LaYSc2O6 in Pmn2_1, orthorhombic; PBEsol (remark: doubtful); hole effective mass m_h* harmonically averaged over directions: 1.033 m_e
PdN2O6 in P2_1/c, monoclinic; LDA (remark: doubtful); hole effective mass m_h* harmonically averaged over directions: 3.320 m_e
InAl2Ga3Se5S in Cm, monoclinic; r2SCAN+D3(BJ); hole effective mass m_h* harmonically averaged over directions: 0.391 m_e; ΔH_mix relative to InGa5Se5S (Cm) and InAl5Se5S (Cm): -9.606 meV atom⁻¹
Rh4Bi3PS4 in R3, rhombohedral; PBEsol; hole effective mass m_h* harmonically averaged over directions: 0.381 m_e; median optical excitation energy: 2.049 eV; ΔH_mix relative to RhBiS (P213) and RhPS (P213): 73.12 meV atom⁻¹